Compound & Case & Functional & Remark & Adsorption energy (negative if bound) [eV] \\
\hline
SiH2Cl2 adsorbed on bare GaAs(110) & coverage 0.74 per nm², intact & rev-vdW-DF2//r²SCAN+rVV10 & the same calculation in r2SCAN+rVV10 missed its lab check; at best metastable, as a reacted form is lower in r2SCAN+rVV10 & -0.43 \\